Formula & Case & Method & Remark & Reaction energy for re-adsorption of the most weakly bound molecule [eV] \\
\hline
dehydrated amorphous SiO2 with 1.4 free OH groups per nm² and strained, exposed Si atoms & full inhibitor layer of aniline (bound by aniline → C6H6N* + H*, opening a bond of the surface), surface cell area 1.45 nm², 1.4 molecules nm⁻² & rev-vdW-DF2//r²SCAN+rVV10 & r2SCAN+rVV10 missed its lab check on layers' densities and losses; one more molecule would fit; one patch of a glass that a learned potential made; sensitive to the site; the layer with a gap isn't in its best packing; the slab has a lower form & -2.67 \\